- calcium zinc oxysulfide (CaZnOS) [P6$_3$mc, #186]: r²SCAN bulk modulus 78 GPa
- CrCu$_7$Y$_{24}$O$_{48}$ [P$\bar{1}$, #2]: r2SCAN+U crystallographic density D$_x$ 5.46 g cm⁻³, energy above the convex hull of competing phases 61 meV atom⁻¹
- Zn2GeSiP4 [I-4]: r2SCAN+rVV10 elongation of the equilibrium crystal habit 1.02, flatness of the Wulff polyhedron 1, Wulff area fraction of the main facet family 41 %, mean specific surface energy of the Wulff polyhedron 1.14 J/m^2, formation energy of a 5 nm nanoparticle -0.165 eV per atom, sphericity (Wulff construction) 0.95
- Y$_2$O$_4$ [C2/m, #12]: derived from the study of a defect (r2SCAN, against HSE06's band edges), and from the study of self-trapping (r2SCAN, with the carrier's self-interaction removed) energy change on substituting a proton for a hole -0.43 eV
- UNa$_2$Te$_2$O$_{10}$ [C2/m, #12], (100) slab: r2SCAN+rVV10 EA (semi-local DFT) 3.10 eV, IE (semilocal DFT) 5.51 eV
- Cu2CdSiSe4 [Pmn21]: r²SCAN cell volume per atom 22.4 Å³/atom
- Cu$_4$Ge [I4/m, #87], (121) slab: r²SCAN surface formation energy 1.16 J/m^2
- Al$_4$CoMg [Pmma, #51], (001) slab, no spin: r²SCAN vacuum work function 3.78 eV